Calculations on Rh2Sn3S3 in R-3 with r2SCAN+rVV10 yield a D_calc of 6.62 g/cm³, an energy above the convex hull of competing phases of -48 meV/atom and an E_coh of 4.56 eV/atom.
Calculations on CaPt3 in Pm-3m, cubic with r2SCAN yield a D_calc of 15.44 g/cm³, an energy above the convex hull of competing phases of 188 meV/atom, an E_coh of 5.40 eV/atom and a density of states at the Fermi level of 1.00 per eV per atom.
With r2SCAN, we obtain for RhTiSbO6 in P312, trigonal a D_calc of 6.43 g/cm³, an energy above the convex hull of competing phases of 29 meV/atom and an E_coh of 5.23 eV/atom.
With r2SCAN, we obtain for Li2SrZn2Si2 in R-3m, rhombohedral a D_calc of 3.63 g/cm³, an energy above the convex hull of competing phases of -13 meV/atom, an E_coh of 2.88 eV/atom and a density of states at the Fermi level of 0.21 per eV per atom.